[r2SCAN+U] monoclinic Mn2TaSe6 in C2/m, #12: K0 = 27 GPa